YSc3Pd8Cu4 (No. 71), +1.5% uniaxial strain along [001] | DFT-r2SCAN | longest Cu bond length in the first coordination shell: 3.007 Å | average lateral strain: -0.498 %
Ta7Cu6 (R-3m), +1.5% biaxial strain in the (0001) plane | optB88-vdW | density of states within about 0.4 eV of the Fermi energy: 0.787 states/eV per atom
Mg2TiO4 (Imma), -1.6% biaxial strain in the (010) plane | DFT-r2SCAN | theoretical minimum direct band gap: 3.752 eV
IrGe2 (No. 225) | MACE-MPA-0 (machine-learned potential) | E_form: -0.25 eV/atom
Re5S2Se4Te4 (P3m1) | r2SCAN+rVV10 | theoretical energy gap: 0.00 eV
RuCu7 (No. 225) | PET-OMat-S (machine-learned potential) | lowest zone-centre optic mode frequency (negative when imaginary): 97.20 cm⁻¹
LuInO3 (No. 161) | DFT-HSE06 | arithmetic mean of the Voigt and Reuss shear moduli: 68.67 GPa | aggregate Young's modulus Y (VRH): 181.1 GPa | elastic stiffness c11: 285.7 GPa | elastic stiffness c12: 148.4 GPa | elastic stiffness c13: 110.5 GPa | elastic stiffness c33: 214.6 GPa
VWS2Se2 (No. 164) | rVV10 | net magnetic moment μ: 0.14 μB per atom